DFT results

Ca3GeSe4 (space group #123), at the lattice parameters of Ca3SnSe4; MACE-MPA-0 (machine-learned potential); bulk modulus: 42 GPa
Pd8Zr3La3 (space group #146); PET-OMAD-S (machine-learned potential); shear modulus (Hill average): 11.08 GPa; Young's modulus (Hill average): 32.00 GPa; elastic constant C11: 111.5 GPa; elastic constant C12: 93.07 GPa; elastic constant C13: 73.70 GPa; elastic constant C33: 145.2 GPa
SnK2As2 (space group #72), +0.8% strain applied along the [010] axis; r2SCAN; calculated band gap: 1.31 eV
VMo3S8 (space group #187); PBEsol; net moment: 0.05 μB per atom
ScNa2SbTe4 (space group #10); r2SCAN; shear modulus (Hill average): 20.84 GPa; Young's modulus (Hill average): 51.72 GPa; Poisson's ratio (Hill average): 0.241; longitudinal speed of sound in a polycrystal: 3.519 km/s; transverse speed of sound in a polycrystal: 2.055 km/s
Ga3In5Sb8 (space group #12); HSE06; calculated band gap: 0.00 eV
Co3NbGe2 (space group #194); SOGGA; calculated band gap: 0.00 eV
Ir3FeTa4 (space group #139); r2SCAN; volume: 15.4 Å³ per atom
Tl6Co5Mn (space group #65), -1% (001) biaxial strain; r2SCAN; net moment: 0.93 μB per atom
CoAuInSb (space group P2/m), Pm order with 67% unlike pairs; PBEsol; volume: 19.3 Å³ per atom
TlGaCl6 (space group C2); GW (G0W0 from HSE06); onset of strong absorption (10 per μm): 5.210 eV; reflectance at 589 nm: 9.092 %; refractive index at 589 nm: 1.863; extinction coefficient at 589 nm: 0.000; refractive index at 193 nm: 2.080; extinction coefficient at 193 nm: 0.452
SnGe4C7 (space group #156); GFN1-xTB (tight binding); volume: 11.3 Å³ per atom
TiHfLaKO6 (space group #216); r2SCAN (remark: doubtful); hole mass (harmonic mean over directions): 1.335 m_e
ZnHg3Pb2S6 (space group #156); PBEsol (remark: without LO-TO splitting); top optical phonon: 295 cm⁻¹
ZrMo3S2Te6 (space group P3m1); HSE06; calculated band gap: 0.00 eV
CoZrGe (space group #194); MACE-MPA-0 (machine-learned potential); energy of formation: -0.60 eV per atom
MoRu3Ni2 (space group Amm2), +2% uniaxial strain along [100]; LDA; density of states within about 0.2 eV of the Fermi level: 1.073 states/eV per atom
WTi2IrO8 (space group Cmm2), +1.5% uniaxial strain along [001], other dimensions held; r2SCAN; density of states within about 0.4 eV of the Fermi level: 0.253 states/eV per atom; energy relative to the unstrained cell: 2.650 meV/atom; uniaxial stress, positive in tension: 5.633 GPa
CoPd4RuSi3 (space group #38); HISS; volume: 13.2 Å³ per atom
Mo2TaHfZr4C8 (space group #12), +2% (001) biaxial strain; r2SCAN; volume: 12.3 Å³ per atom
MnSc2GeO6 (space group #146); PBEsol; energy of formation: -2.56 eV per atom
NiPt2Rh3 (space group #12); r2SCAN; mean distance from the Rh site to its 12 nearest neighbours: 2.702 Å
Ru3Nb (space group #139), -1.2% strain applied along the [001] axis; MS1; density of states within about 0.2 eV of the Fermi level: 1.020 states/eV per atom; mean Fermi velocity: 4.595 10⁵ m/s; energy relative to the unstrained cell: 2.062 meV/atom; uniaxial stress, positive in tension: -3.369 GPa
Fe8MnNi (space group P3m1); PET-OMat-S (machine-learned potential); lowest optical phonon at the zone centre (negative if imaginary): 56.12 cm⁻¹